Computed values

MS2 run on Li4Se3S (P3m1) finished: hole mass (harmonic mean over directions) = 0.774 m_e
r²SCAN+rVV10 run on SnPb3Cl4I4 (P1) finished: hole mass (harmonic mean over directions) = 2.027 m_e, highest zone-centre vibration of the computed cell = 209.9 cm⁻¹, energy of mixing from PbClI and SnClI in the C2/m structure = 0.930 meV/atom
r²SCAN run on MgCa4Te5 (No. 71) finished: hole mass (harmonic mean over directions) = 0.355 m_e, highest zone-centre vibration of the computed cell = 214.3 cm⁻¹
optPBE-vdW run on Bi2STeF2 (P3m1) (remark: doubtful) finished: hole mass (harmonic mean over directions) = 0.727 m_e
PBEsol run on Ga3BP3Sb (No. 38) finished: hole mass (harmonic mean over directions) = 0.206 m_e, shear modulus (Hill average) = 56.55 GPa, Young's modulus (Hill average) = 139.3 GPa, Poisson's ratio (Hill average) = 0.231, Vickers hardness (empirical estimate) = 8.539 GPa
r²SCAN run on BaSrPb2O6 (Imm2) (remark: doubtful) finished: hole mass (harmonic mean over directions) = 0.880 m_e
AM05 run on MgCd4SeTe4 (No. 160) finished: hole mass (harmonic mean over directions) = 0.217 m_e
LDA run on Sc2AsPS8 (No. 1) finished: hole mass (harmonic mean over directions) = 1.196 m_e, energy of mixing from ScPS4 and ScAsS4 in the P-1 structure = 2.714 meV/atom
r²SCAN run on ZnSr3N2O (No. 123) finished: hole mass (harmonic mean over directions) = 0.692 m_e
r²SCAN+D3(BJ) run on Al2AuLiS4 (No. 82) finished: hole mass (harmonic mean over directions) = 1.472 m_e
r²SCAN run on Ga2Al5InN8 (Pm) finished: hole mass (harmonic mean over directions) = 0.740 m_e, highest zone-centre vibration of the computed cell = 758.5 cm⁻¹, energy of mixing from GaAl3N4 and GaIn3N4 in the Pmn21 structure = 24.69 meV/atom
r²SCAN run on InB4N5 (Imm2) finished: hole mass (harmonic mean over directions) = 1.029 m_e
PBEsol run on Rb2ZnI3Cl (Immm) finished: hole mass (harmonic mean over directions) = 1.758 m_e, shear modulus (Hill average) = 5.33 GPa, Young's modulus (Hill average) = 14.39 GPa, Poisson's ratio (Hill average) = 0.351, longitudinal speed of sound in a polycrystal = 2.334 km/s
PBEsol run on InSc3S6 (No. 146) finished: hole mass (harmonic mean over directions) = 0.468 m_e, shear modulus (Hill average) = 30.82 GPa, Young's modulus (Hill average) = 82.49 GPa, elastic constant C11 = 125.0 GPa, elastic constant C12 = 68.00 GPa
r²SCAN run on K2CuAuO4 (Amm2) (remark: doubtful) finished: hole mass (harmonic mean over directions) = 2.365 m_e
r²SCAN+D4 run on AlBiF6 (No. 148) (remark: doubtful) finished: hole mass (harmonic mean over directions) = 4.977 m_e